First-principles data

Within HSE06, sulfur at a substitutional site (S_C) in diamond (C) (charge -1, spin 1/2, about C2v symmetry, nucleus: C with 3 C at 1.44 to 1.54 Å and 1 S at 1.71 Å, 1.71 Å from the atom with the most spin, mean of 2 alike) (remark: probably depends on the cell's size) is found to have an isotropic ¹³C hyperfine coupling a of 6.71 MHz, an axial ¹³C hyperfine coupling b (A∥ = a + 2b) of 1.55 MHz, a net spin on the atom (in its Voronoi cell) of 0.021 electrons, a net s spin on the atom (in its PAW sphere) of 0.001 electrons and a net p spin on the atom (in its PAW sphere) of 0.006 electrons.
Within DD-PBE0 on HSE06 geometries, interstitial molybdenum (Mo_i) in 4H-SiC (4H polytype, charge +1, spin 1/2, about C3v symmetry, nucleus: C with 4 Si at 1.88 to 1.99 Å and 1 Mo at 2.31 Å, 2.31 Å from the atom with the most spin, mean of 3 alike) is found to have an isotropic ¹³C hyperfine coupling a of -4.76 MHz, an axial ¹³C hyperfine coupling b (A∥ = a + 2b) of 0.38 MHz and a net spin on the atom (in its Voronoi cell) of 0.007 electrons.